First-principles data

ordered Hf0.75Ti0.25Al2 (R3m), Ti-site Nb (Nb_Ti), 1 in every 4 substituted by r2SCAN+D3(BJ)+SOC (remark: doubtful: it includes the strain energy of another functional's geometry) => ΔE_sub 0.14 eV
SrLaCoH6 (F-43m), neutral Co vacancy, 36-atom cell by r2SCAN-L (remark: doubtful) => cell spin magnetic moment 4.973 μB
Au2Sn (I4/mmm), (110) face, film 13.1 angstroms in thickness by PBEsol => surface formation energy 0.56 J m-2
V3Mo (Cmcm), (001) face, film 4.3 angstroms in thickness by PBEsol => WF 4.72 eV
LiNbO2 (R3m), Nb-site Mo (Mo_Nb), 1 in every 13 substituted by DD-RSH-CAM (remark: doubtful: the run may have ended in a false, metastable or unconverged electronic or spin state) => calculated largest Eg near the Fermi energy 1.905 eV, calculated HOMO-LUMO energy gap ΔEHL 0.000 eV, largest atomic spin magnetic moment 0.419 μB
MoPt5 (Cmmm), (010) surface, 17.7 Å film by mBEEF => WF 5.36 eV
Sr2Ca2S3O (Imm2) by PBEsol => formation enthalpy -2.26 eV atom⁻¹
ordered AlP0.25As0.75 (I-42m), neutral Al on the As site (Al_As) (site 2 of 2), supercell of 64 atoms by PBEsol => calculated largest Eg near the Fermi energy 0.280 eV, calculated HOMO-LUMO energy gap ΔEHL 0.000 eV
Mn2GeBr6 (C2/m), isolated sheet, thickness 1 layer by r2SCAN+rVV10 => directional harmonic mean hole mass ⟨1/mh*⟩⁻¹ 1.277 m0, largest atomic spin magnetic moment 4.609 μB
TiTaNb2N4 (P4mm), neutral Ti vacancy (V_Ti), supercell of 32 atoms by PBEsol => N(E) within ~0.4 eV of EF 0.402 states/eV per atom
NdRh2B2C (I4/mmm), (100) surface, 5.7 Å film by PBEsol => WF 4.11 eV
La3FeAl3Si2 (P-62m), (10-10) face, film 18.3 angstroms in thickness by LDA => WF 3.10 eV